DFT results

1. homogeneous gas reaction in which Mo(CO)5 oxidatively adds SiH2Cl2 to afford Mo(SiH2Cl)Cl(CO)5: PBE0-D3(BJ)//ωB97X-D3(BJ) (remark: the same calculation in ωB97M-V missed its lab check on transition metals' reaction enthalpies) reaction enthalpy ΔH_r (298 K) -2.0 kJ/mol
2. RuAl intermetallic (Pm-3m, No. 221), randomly distributed O interstitials, 11.8 defects per 100 lattice sites: r2SCAN on PBEsol geometries estimated relative weight of Ru states in the Fermi-level PDOS 97 %, estimated relative weight of Al states in the Fermi-level PDOS 0.0 %, estimated relative weight of O states in the Fermi-level PDOS 3 %
3. regular Si-N bond near the interface of Si2N2O on Si(001), 2.2 Å into the amorphous Si2N2O from interface 1, total charge 0, reaction: Si-N + HF → Si-F + H-N: RPBE (remark: one path at one site in one model; the bonds that change differ from those named; may include a change elsewhere in the stack; more than one step, with one saddle converged; not checked against measurements) saddle-point energy relative to the neutral site and HF at infinite separation 2.07 eV
4. zincblende Si0.5Ge0.5, interstitial C atom, an ordered alloy, charge 0, C2v symmetry, local vibrational mode: the 3rd highest of 3, mostly of atoms other than the defect's C: HSE06 at r2SCAN's lattice harmonic wavenumber for a supercell of 64 lattice sites with single-k-point sampling 488 1/cm
5. SiHCH3_ad → CH3_ad + SiH_ad step on the CoSi(100) slab: non-spin-polarized r2SCAN+rVV10//rev-vdW-DF2 (remark: the same calculation in rev-vdW-DF2 missed its lab check; these minima needn't be the lowest) forward energy barrier measured from the nearest reactant-side minimum along the reaction path 0.555 eV, E_TS − E(local minimum just after the TS) 0.120 eV
6. Mo(NH)F3* → MoNF3* + H* on the Mo/N-terminated β-Mo2N(001) surface: rev-vdW-DF2 transition-state N–H bond length for the bond being broken 1.45 angstrom, imaginary frequency of the transition state (magnitude, rigid slab) 1328 1/cm, transition-state net Bader charge of the adsorbate -1.54 e, ZPE correction to E_a,fwd -0.16 eV
7. reaction AlH2(iPr-amd)* → AlH2* + iPr-amd* on Al/Co-terminated CoAl(110), iPr-amd: N,N'-diisopropylacetamidinate: rev-vdW-DF2 (remark: this method puts whole depositions too far uphill) ΔE_rxn (species adsorbed separately) 1.14 eV
8. LaSn intermetallic (Cmcm, No. 63), after r2SCAN structural relaxation, unit cell with c < a < b: r2SCAN+SOC + Boltzmann transport with a constant mean free path (remark: the same calculation in r2SCAN missed its lab check; so anisotropic that a polycrystal's value can lie far from the mean) low-field Hall coefficient R_0 for H ∥ a at T = 295 K 1.04 ×10⁻¹⁰ m³/C, 295 K ordinary Hall coeff. (low field, B along b, − for electrons, + for holes) 4.49 ×10⁻¹⁰ m³/C, ordinary weak-field Hall coefficient at 295 K with the field along the c axis (negative for electron-like carriers) 3.44 ×10⁻¹⁰ m³/C, orientationally averaged weak-field ordinary Hall coefficient at 295 K 2.99 ×10⁻¹⁰ m³/C
9. Y-doped wurtzite GaN with Y on 33.3% of cation sites, +2% biaxially strained (0001) film, disorder represented by a single Ga32Y16N48 SQS, concerted polarization flip through the flat-layered hexagonal structure: LDA c-axis spontaneous polarization, half the polarization change on switching 96.5 μC/cm2
10. HfO2 (polar orthorhombic, No. 29) doped with La and Nb on 3.12% and 3.12% of the cation sites respectively, cell and ions relaxed to zero stress, single Hf30LaNbO64 SQS cell, single-domain state, 1 along the long axis, 3 along P measured from the fluorite phase: r2SCAN+rVV10 (remark: not checked against measurements) elastic stiffness constant C44 95 GPa, elastic stiffness constant C55 94 GPa, elastic stiffness constant C66 135 GPa
11. Janus MoSSe (S-Mo-Se from bottom to top) on monolayer WSe2 with AbA CaC stacking, anion positions in capital letters, lowest plane first, strained to remove the lattice mismatch: optB86b-vdW (remark: not checked against measurements; sensitive to the choice of valence shells) total energy referenced to the AbA BcB-stacked structure 8.24 meV per unit cell, vdW gap d_vdW (atomic plane to atomic plane) 3.119 angstrom
12. O atom occupying a grain-boundary interstice in hcp Ru, asymmetric 86° boundary, (8 -9 1 5)/(4 -3 -1 -15), site ranked 2 of 143 by stability with a machine-learned interatomic potential (1 = most stable), 0.97 solute atoms/nm²: RPBE (remark: not checked against measurements) E_seg relative to the most stable site in bulk Ru (negative if bound) -1.97 eV
13. gaseous OsBr, name: osmium monobromide: ωB97M-V without VV10//ωB97X-D3(BJ) dipole moment 2.85 D
14. restructured a-Si3N4 with NH2 and NH, one impact of a neutral 35 eV Ar atom, incident along the normal, aimed at a point 0.1 Å from the middle of the widest gap between the top atoms, on a line that passes 1.87 Å from H 2.1 Å below the top and 0.54 Å from N 3.1 Å below the top, slab at 0 K, depths below the host's highest atom, negative above it: r2SCAN molecular dynamics (remark: the total energy wasn't well conserved; one trajectory, not a mean; a learned potential made the glass) projectile's kinetic energy 1 fs into the simulation 35.04 eV, projectile's kinetic energy 6 fs into the simulation 35.00 eV, projectile's kinetic energy 11 fs into the simulation 34.32 eV, projectile's kinetic energy 16.1 fs into the simulation 30.11 eV, projectile's kinetic energy 22 fs into the simulation 17.44 eV, projectile's kinetic energy 31.1 fs into the simulation 7.41 eV
15. dissociation of NHNH* into NHN* and H* on N-terminated ε-TaN(10-11): harmonic transition-state theory on r2SCAN+rVV10//rev-vdW-DF2 (remark: the same calculation in rev-vdW-DF2 missed its lab check on barriers) log10 of the forward rate constant in s⁻¹ at 200 °C 0.0, log10 of the forward rate constant in s⁻¹ at 300 °C 2.3, log10 of the forward rate constant in s⁻¹ at 400 °C 3.9, log10 of the reverse rate constant in s⁻¹ at 300 °C, per site at unit coverages -2.5, log10 of the reaction probability per gas-surface collision at 300 °C 0.0
16. Yb-doped wurtzite GaN with Yb on 8.33% of cation sites, stress-free, single Ga44Yb4N48 special quasirandom structure, collective polarization reversal through the hexagonal-BN-like intermediate: HSE06 on r2SCAN+rVV10 geometries (remark: not checked against measurements) switching barrier E_b 418.5 meV per formula unit